Simulation summary

Calculations on In3Ga5Se5S3 in P3m1 (-0.75% biaxial strain in the (0001) plane) with HSE06+D3(BJ) yield an atomic volume of 23.9 Å^3/atom.
With DFT (r2SCAN), we obtain for ZnAlAsSe in R3m an atomic volume of 22.8 Å^3/atom.
Calculations on LuSc3B8 in P6/mmm with DFT (r2SCAN) yield an atomic volume of 10.3 Å^3/atom.
Calculations on monoclinic Al1 Zn1 in #8 with WC yield an atomic volume of 15.4 Å^3/atom.